Tl2Ca(SeO3)2 (space group C2/m) was studied in r²SCAN+rVV10, where its effective mass of electrons equals 0.75 mₑ.
Within r²SCAN, Cs2Ba2NpO6 (space group C2/m) is found to have an effective mass of electrons of 25.00 mₑ.